Simulation summary

When magnesium titanium oxide (Mg3Ti2O7) (space group Cmc21, no. 36) is calculated with DFT (PBEsol), the volume per atom is 10.0 Å³ per atom.
We ran DFT (PBEsol) on lead hafnium zirconium oxide (Pb2HfZrO6) (space group P4/mmm, no. 123) and found that its volume per atom is 14.1 Å³ per atom.
When potassium rubidium manganese oxide (KRbMn2O3) (space group R-3m, no. 166) is calculated with CHGNet 0.3.0 (machine-learned potential) (remark: not the ground state), the volume per atom is 26.9 Å³ per atom.
When SiZrN2 (space group P4/mmm, no. 123) is calculated with PET-OMAD-S (machine-learned potential), the volume per atom is 11.1 Å³ per atom.
We ran MACE-MPA-0 (machine-learned potential) on PbMg5S2Se4 (space group Cm) and found that its volume per atom is 27.8 Å³ per atom.
We ran r2SCAN+rVV10 on ordered Sn0.5Ge0.5O (space group Pmn21, no. 31) and found that its volume per atom is 17.5 Å³ per atom.
When TaNbCo4 (space group F-43m) (-0.8% uniaxial strain along [001]) is calculated with PET-OMat-S (machine-learned potential), the volume per atom is 12.6 Å³ per atom.
When lanthanum bismuth lutetium oxide (LaBiLu2O6) (space group Pm, no. 6) is calculated with DFT (PBE), the volume per atom is 14.8 Å³ per atom.